First-principles data

crystal & space group & system & theory & remark & result \\
\hline
Mg$_2$Ga$_2$S$_5$ & C2/m, monoclinic & - & rev-vdW-DF2 & - & directional harmonic mean hole mass ⟨1/m$_h$*⟩⁻¹ 0.780 m_0 \\
monoclinic Tl2SeSO4F2 & #6 & - & DFT (PBEsol) & - & directional harmonic mean hole mass ⟨1/m$_h$*⟩⁻¹ 1.921 m_0; mixing energy relative to TlSeO$_2$F and TlSO$_2$F in the P21/m structure 0.813 meV atom⁻¹ \\
Cs$_2$Rb$_2$Na$_8$AsP$_3$ & Fmm2, orthorhombic & - & DFT (r2SCAN) & doubtful & directional harmonic mean hole mass ⟨1/m$_h$*⟩⁻¹ 1.251 m_0 \\
AgGaP2S6 & C2 & sheet, 1 layer & TASK & - & directional harmonic mean hole mass ⟨1/m$_h$*⟩⁻¹ 1.074 m_0 \\
SrMg$_5$Se$_2$S$_4$ & C2, monoclinic & - & DFT (LDA) & - & directional harmonic mean hole mass ⟨1/m$_h$*⟩⁻¹ 0.471 m_0 \\
Cs2NaScH6 & Fm-3m & - & DFT (r2SCAN) & - & directional harmonic mean hole mass ⟨1/m$_h$*⟩⁻¹ 1.706 m_0 \\
Ca$_4$S$_3$OCl$_4$ & C2, monoclinic & - & rev-vdW-DF2 & doubtful & directional harmonic mean hole mass ⟨1/m$_h$*⟩⁻¹ 1.879 m_0 \\
ZrSnS$_4$ & C2/c, monoclinic & 2D sheet, 1 layer & r²SCAN+D3(BJ) & - & directional harmonic mean hole mass ⟨1/m$_h$*⟩⁻¹ 0.497 m_0 \\